amorphous SiO2 with 4.1 OH per nm², tricarbonyl(trimethylenemethane)ruthenium adsorbed on a full inhibitor layer of phenylphosphonic acid (bound by PhPO3H2 + OH* → PC6H6O3* + H2O; 3.4 per nm²), less one molecule per cell,, 1.45 nm² cell, gas at 10 Pa by transition-state theory on HSE06-D3(BJ)//r2SCAN+rVV10 (remark: not checked against measurements; one patch of a glass that a learned potential made; the slab has a lower form; with estimated vibrations) => log10 of the equilibrium fractional coverage by the intact molecule, ignoring reactions (250 °C) -6.1
bare (100) face of copper, (cyclopentadienyl)tris(dimethylamido)hafnium adsorbed, A = 1.01 nm², P = 10 Pa by transition-state theory on r2SCAN+rVV10 (remark: crowded by its periodic images; the adsorbed molecule has a nearly broken bond) => log10 of the equilibrium fractional coverage by the intact molecule, ignoring reactions (250 °C) 0.0